Simulation summary

When LaRh2NiB (lanthanum rhodium nickel boride) (space group P4/mmm) is calculated with WC, the density of electronic states g(E) within roughly 0.2 eV on either side of the Fermi level is 0.177 states/eV per atom.

We ran rSCAN on Ca2PtGaO6 (calcium platinum gallium oxide) (space group R-3) (under 8 GPa pressure) and found that its density of electronic states g(E) within roughly 0.2 eV on either side of the Fermi level is 0.500 states/eV per atom.

We ran DFT (r2SCAN) on Rh3AgGa2 intermetallic (space group P2/m) and found that its density of electronic states g(E) within roughly 0.2 eV on either side of the Fermi level is 0.515 states/eV per atom.

We ran r²SCAN+SOC on famatinite (Cu3SbS4) ((100) plane strained biaxially by +0.8%) and found that its density of electronic states g(E) within roughly 0.2 eV on either side of the Fermi level is 0.154 states/eV per atom, its strain energy is 0.617 meV atom⁻¹ and its mean biaxial stress (tension positive) is 0.673 GPa.

We ran DFT-LDA on ThCr2Si2-type SrCo2Si2 and found that its density of electronic states g(E) within roughly 0.2 eV on either side of the Fermi level is 0.513 states/eV per atom.

When Mo2GeSi3 (space group Cm) is calculated with DFT (PBEsol), the density of electronic states g(E) within roughly 0.2 eV on either side of the Fermi level is 0.097 states/eV per atom, the GH is 179.6 GPa, the isotropic Young's modulus in the Voigt–Reuss–Hill (VRH) scheme is 418.9 GPa, the direction-averaged ωp is 2.370 eV, the directionally averaged resistivity–mean free path product is 52.22 10⁻¹⁶ Ω m² and the polycrystalline Poisson's ratio ν (Hill average) is 0.166.

We ran r²SCAN+SOC on Ca2Zn3Al intermetallic (space group Cm) and found that its density of electronic states g(E) within roughly 0.2 eV on either side of the Fermi level is 0.416 states/eV per atom.

We ran WC on AuRhTe2 (gold rhodium telluride) (space group R-3m) and found that its density of electronic states g(E) within roughly 0.2 eV on either side of the Fermi level is 0.220 states/eV per atom and its mean magnitude of the group velocity on the Fermi surface is 3.950 10⁵ m/s.

When Pd3Te2 (palladium telluride) (space group R32) is calculated with LDA (VWN), the density of electronic states g(E) within roughly 0.2 eV on either side of the Fermi level is 0.341 states/eV per atom.

When Zr4TiCu intermetallic (space group P4/mmm) is calculated with hybrid DFT (HSE06), the density of electronic states g(E) within roughly 0.2 eV on either side of the Fermi level is 0.862 states/eV per atom.

We ran LAK on Si4C3Ge (space group Pmm2) (at 3 GPa) and found that its density of electronic states g(E) within roughly 0.2 eV on either side of the Fermi level is 0.092 states/eV per atom.

We ran DFT (r2SCAN) on Sc2ZrO (scandium zirconium oxide) (space group Cmmm) and found that its density of electronic states g(E) within roughly 0.2 eV on either side of the Fermi level is 0.882 states/eV per atom, its mean magnitude of the group velocity on the Fermi surface is 3.041 10⁵ m/s, its direction-averaged ωp is 3.924 eV and its directionally averaged resistivity–mean free path product is 11.62 10⁻¹⁶ Ω m².

When Mg3ZnGa2Al3 (space group P-62m) is calculated with rev-vdW-DF2, the density of electronic states g(E) within roughly 0.2 eV on either side of the Fermi level is 0.321 states/eV per atom.

We ran HSE12s on LaCuP (lanthanum copper phosphide) (space group I41md) (at the lattice parameters of LaRhP) and found that its density of electronic states g(E) within roughly 0.2 eV on either side of the Fermi level is 0.571 states/eV per atom.

We ran hybrid DFT (HSE06) on Zr4GaN3 (zirconium gallium nitride) (space group Pm-3m) and found that its density of electronic states g(E) within roughly 0.2 eV on either side of the Fermi level is 0.280 states/eV per atom, its GH is 122.0 GPa, its isotropic Young's modulus in the Voigt–Reuss–Hill (VRH) scheme is 303.9 GPa, its C11 is 415.7 GPa, its C12 is 91.08 GPa and its C44 is 100.7 GPa.

We ran BEEF-vdW on MoPt3Al2 intermetallic (space group P4/mmm) and found that its density of electronic states g(E) within roughly 0.2 eV on either side of the Fermi level is 0.533 states/eV per atom, its GH is 74.66 GPa, its isotropic Young's modulus in the Voigt–Reuss–Hill (VRH) scheme is 199.7 GPa, its C11 is 307.8 GPa, its C12 is 129.2 GPa and its C13 is 172.3 GPa.

We ran DFT (r2SCAN) on Cd4SnS5 (cadmium tin sulfide) (space group I4/mmm) (at the lattice parameters of Pb4SnS5) and found that its density of electronic states g(E) within roughly 0.2 eV on either side of the Fermi level is 0.074 states/eV per atom.

We ran N12 on L10 NbIr ((110) plane strained biaxially by +0.8%) and found that its density of electronic states g(E) within roughly 0.2 eV on either side of the Fermi level is 0.838 states/eV per atom, its mean magnitude of the group velocity on the Fermi surface is 6.031 10⁵ m/s, its strain energy is 1.593 meV atom⁻¹ and its mean biaxial stress (tension positive) is 2.184 GPa.

We ran DFT (PBEsol) on VGa3 intermetallic (space group I4/mmm) and found that its density of electronic states g(E) within roughly 0.2 eV on either side of the Fermi level is 0.251 states/eV per atom, its mean magnitude of the group velocity on the Fermi surface is 2.280 10⁵ m/s, its GH is 90.10 GPa, its isotropic Young's modulus in the Voigt–Reuss–Hill (VRH) scheme is 219.7 GPa, its C11 is 244.5 GPa and its C12 is 102.5 GPa.

We ran hybrid DFT (HSE06) on TaWMo2As4 (tantalum tungsten molybdenum arsenide) (space group Pmm2) (at the lattice parameters of TaWMo2P4) and found that its density of electronic states g(E) within roughly 0.2 eV on either side of the Fermi level is 0.343 states/eV per atom.

We ran DFT (PBEsol) on ScPt8 intermetallic (space group I4/mmm) and found that its density of electronic states g(E) within roughly 0.2 eV on either side of the Fermi level is 0.930 states/eV per atom, its GH is 98.05 GPa, its isotropic Young's modulus in the Voigt–Reuss–Hill (VRH) scheme is 261.2 GPa, its C11 is 409.3 GPa, its C12 is 157.5 GPa and its C13 is 212.3 GPa.

We ran r²SCAN+rVV10 on CuO (copper oxide) (space group P42/mmc) and found that its density of electronic states g(E) within roughly 0.2 eV on either side of the Fermi level is 0.553 states/eV per atom and its mean magnitude of the group velocity on the Fermi surface is 2.975 10⁵ m/s.

We ran v2-sregTM on V4GaSn (space group P4/mmm) (on the lattice of V4GaGe) and found that its density of electronic states g(E) within roughly 0.2 eV on either side of the Fermi level is 0.660 states/eV per atom.

When PtCu2Al intermetallic (space group F-43m) is calculated with DFT (r2SCAN), the density of electronic states g(E) within roughly 0.2 eV on either side of the Fermi level is 0.303 states/eV per atom and the mean magnitude of the group velocity on the Fermi surface is 10.63 10⁵ m/s.

When SbRh3 (space group Pm-3m) ((001) plane strained biaxially by +1.2%) is calculated with PBEsol+SOC, the density of electronic states g(E) within roughly 0.2 eV on either side of the Fermi level is 0.624 states/eV per atom, the mean magnitude of the group velocity on the Fermi surface is 3.077 10⁵ m/s, the strain energy is 4.197 meV atom⁻¹ and the mean biaxial stress (tension positive) is 3.697 GPa.

When La3Ag (space group P4/mmm) is calculated with rMS-RPBEl, the density of electronic states g(E) within roughly 0.2 eV on either side of the Fermi level is 1.418 states/eV per atom and the mean magnitude of the group velocity on the Fermi surface is 3.016 10⁵ m/s.

We ran DFT (r2SCAN) on ZrNiSi (zirconium nickel silicide) (space group P-62m) and found that its density of electronic states g(E) within roughly 0.2 eV on either side of the Fermi level is 0.490 states/eV per atom.

We ran DFT-LDA on Ti3NbSi2 (titanium niobium silicide) (space group Cmmm) and found that its density of electronic states g(E) within roughly 0.2 eV on either side of the Fermi level is 0.806 states/eV per atom.

We ran DFT-LDA on AsAlNP (space group P2221) and found that its density of electronic states g(E) within roughly 0.2 eV on either side of the Fermi level is 0.116 states/eV per atom.

We ran rSCAN on MgScAg2 intermetallic (space group Fm-3m) and found that its density of electronic states g(E) within roughly 0.2 eV on either side of the Fermi level is 0.633 states/eV per atom and its mean magnitude of the group velocity on the Fermi surface is 5.551 10⁵ m/s.

We ran HISS on RuPt2Li intermetallic (space group P4/mmm) (at the lattice parameters of RuPt2Au) and found that its density of electronic states g(E) within roughly 0.2 eV on either side of the Fermi level is 0.574 states/eV per atom and its mean magnitude of the group velocity on the Fermi surface is 5.377 10⁵ m/s.

When Sr2CuAl intermetallic (space group R3m) is calculated with DFT (r2SCAN), the density of electronic states g(E) within roughly 0.2 eV on either side of the Fermi level is 0.849 states/eV per atom and the mean magnitude of the group velocity on the Fermi surface is 3.470 10⁵ m/s.